Computed values

crystal, symmetry, functional, result
Be3 O4 Sr1, "P-62c, No. 190", DFT-r2SCAN, "electrons per atom (filled shells, O 2p) 5.1; band centre from the valence band top (filled shells, O 2p) -2.28 eV"
Ba3 P2 Se8, "P-3m1, No. 164", r2SCAN+rVV10 shifted to the HSE06 gap, refractive index at long wavelengths 2.45; electronic permittivity 6.01; refractive index at 589 nm 2.68; birefringence at long wavelengths 0.015; birefringence at 589 nm 0.060; onset of direct absorption at 1 per μm 2.22 eV
B4 H10, "P21/c, No. 14", DFT-HSE06, calculated band gap 7.26 eV
Bi2 Ca5 Ge1, "Pnma, No. 62", r2SCAN+rVV10, calculated least direct gap 0.49 eV; calculated band gap with spin-orbit coupling 0.33 eV